1. hydroxylated (0001) surface of α-Al2O3 at a bridging OH coverage of 15.3 nm⁻², band of the rock of CH3 bonded to N (mixed with the bend of OH bonded to two Al; the 2nd highest in wavenumber of 3 such; 2 modes per cell) at the reacting site after the step O-H* + SiMe2(NMe2)2 → O-SiMe2(NMe2)* + HNMe2, cell covering 1.4 square nanometres: PBEsol (remark: not checked against measurements; the product may have lower forms; rough, from few k-points) infrared intensity (per cell, summed over both in-plane directions) 42 km/mol
2. adsorbate-free Mo(110) surface, ordered monolayer of the thiol C11H24OS (R-SH → RS* + ½ H2, R = 11-hydroxyundecyl): r²SCAN+rVV10 on rev-vdW-DF2 geometries (remark: this kind of calculation missed its lab check) packing density with the lowest energy per molecule (out of 3.58, 4.09 and 4.77) 3.58 molecules/nm²
3. gas-phase dissociative ionization e⁻ + GaCl3(OMe2) → GaCl3 + Me2O⁺ + 2 e⁻: ωB97M-V//ωB97X-D3(BJ) (remark: not checked against measurements) thermochemical threshold energy at 0 K 10.79 eV
4. β-Si3N4(0001) with a mixed termination of 6.0 OH nm⁻² and 6.0 NH nm⁻², etch step (*N)2(*NH)Si(OH) + HF(g) + HF(g) → (*N)2(*NH)SiF + HF(g) + H2O(g) (HF replacing OH, with a second HF as the proton's relay), computational cell spanning 1.50 nm² in the surface plane: r²SCAN+rVV10 (remark: the surface is metastable, as it has a lower form) zero-point correction to the reaction energy (from the separated reactants to the separated products) 0.00 eV
5. the Σ3 (77-5)/(-1 -1 11)[1-10] asymmetric tilt grain boundary in fcc Cu: RPBE (remark: the same calculation in r2SCAN missed its lab check; may depend on the cell's size) grain boundary energy 0.534 J/m²
6. amorphous phase of In-Ga-Zn-O with 1:3:6 cation stoichiometry, Ga atom (neighbours O at 1.83, 1.83 and 1.86 Å; H at 1.63 Å; nearest metal Zn at 3.02 Å; 1.63 Å from the defect) at an O vacancy holding one H (charge +1; as H on metal; the missing O was bonded to 1 Ga and 2 Zn; nearest metals Ga at 1.8 Å, Zn at 1.9 Å, Zn at 2.3 Å, Zn at 2.6 Å and Ga at 3.3 Å): LAK ΔSCF on r²SCAN geometries (remark: not checked against measurements; a learned potential made the glass; without the cell's charged background, about 0.2 eV higher per unit of positive charge) core-level Ga 2p binding-energy shift (relative to its element's mean in the defect-free film) 0.48 eV
7. (101) surface of α-cristobalite SiO2 with a single-silanol density of 4.9 nm⁻², O atom (in C4H12NO3Si; bonded to 2 O) of the adsorbed product of the step O-SiMe2(NMe2)* + O3 → O-SiMe2(NMeCH2-OOOH)* (earlier: SiMe2(NMe2)2 binds at O-H and loses NMe2 as HNMe2), coverage = 0.61/nm2: PBEsol ΔSCF on r²SCAN+rVV10 geometries (remark: not checked against measurements; the product may have lower forms; less sure, as electrons probably drifted into a level that the hole pulls down) core-level O 1s binding-energy shift (relative to O bonded to 2 O in gaseous O3) -6.38 eV
8. fragmentation of adsorbed Ta(CH2)(CH3)2Cl2 into Ta(CH3)2Cl2 and CH2 adspecies on Si-terminated TaSi2(10-12): harmonic transition-state theory on RPBE//rev-vdW-DF2 (remark: the surface itself rearranges; the barrier may be far too high, as the path may not begin at the reactant's lowest pose) log10 of the backward rate constant in s⁻¹ (300 °C, per site at unit coverages) 0.9
9. reaction Co(tmeda)Cl2* + SiCl3* → Co(tmeda)Cl* + SiCl4* on Si-terminated CoSi2(111), tmeda: tetramethylethylenediamine: rev-vdW-DF2 (remark: this method puts whole depositions too far uphill) reaction energy (each species adsorbed separately) -0.09 eV
10. monoclinic HfO2, Au-for-Hf substitution, μ_tot(q = -1) = 0 μB, μ_tot(q = -2) = 1 μB: DD-r²SCAN (remark: such barriers missed their lab check, and real ones can be far lower) classical capture barrier from the configuration-coordinate curves (electron capture at charge -1) 0.38 eV, Marcus capture barrier (electron capture at charge -1) 0.37 eV
11. polar orthorhombic (Pca21) Hf0.5Zr0.5O2 with Sc on 6.25% of the cation sites and compensating vacancies on 1.56% of the O sites, (001) film at +1% biaxial strain, one quasi-random Hf15Zr15Sc2O63 cell, single domain, axis 1 the long one and 3 along the polarization as counted from fluorite: r²SCAN (remark: not checked against measurements) piezoelectric constant e33 -1.51 C/m², piezoelectric constant e31 -2.21 C/m², piezoelectric constant e32 -1.63 C/m², piezoelectric constant e15 -0.40 C/m², piezoelectric constant e24 0.57 C/m²
12. Lu2Mo2C3 (C2/m), r2SCAN structure, axes b < c < a: HSE06 mean Fermi velocity 5.07 ×10⁵ m/s